DFT results

r2SCAN gives Y substituting for Ca in CaCo4P2 [P42/mnm] (1 in 4) a length of lattice vector a of 7.029 Å, a length of lattice vector c of 3.475 Å, an average distance from the dopant site to its 20 nearest neighbors of 3.023 Å and a change in cell volume per atom of 0.068 %. r2SCAN predicts that Fe2Co5Ni [I4/mmm] has a length of lattice vector a of 4.981 Å and a length of lattice vector c of 7.087 Å. r2SCAN predicts that N substituting for O (4-fold site) in BaTiAs2O8 [P-3] (1 in 24) has a length of lattice vector a of 5.119 Å, a length of lattice vector c of 7.634 Å, a mean separation between the doped site and its nearest neighbour (NN) of 1.755 Å and a change in cell volume per atom of 0.361 %. r2SCAN gives InGeGaTe3 [P3m1] a length of lattice vector a of 4.268 Å and a length of lattice vector c of 10.40 Å. r2SCAN predicts that La6Rh2CoPt [R3] has a length of lattice vector a of 7.158 Å and a length of lattice vector c of 19.77 Å. PBEsol predicts that a substitutional iridium impurity at the cobalt site (site 7 of 7) in Fe5Co7 [P3m1] (4.76% Ir doping) (remark: doubtful) has a length of lattice vector a of 2.455 Å, a length of lattice vector c of 24.02 Å, an average distance from the dopant site to its 12 nearest neighbors of 2.470 Å and a change in cell volume per atom of 1.523 %. r2SCAN gives a substitutional germanium impurity at the phosphorus site (site 4 of 8) in Ta3Nb5P8 [Cm] (1/16 substitution) a length of lattice vector a of 15.22 Å, a lattice parameter b of 3.336 Å, a length of lattice vector c of 11.91 Å, an average distance from the dopant site to its 6 nearest neighbors of 2.593 Å and a change in cell volume per atom of 0.700 %. r2SCAN gives a substitutional nitrogen impurity at the oxygen site (next to 2 La and 3 Y) in LaY4LuO9 [Cm] (1/27 substitution) a length of lattice vector a of 13.94 Å, a lattice parameter b of 3.538 Å, a length of lattice vector c of 8.676 Å and a change in cell volume per atom of 0.254 %.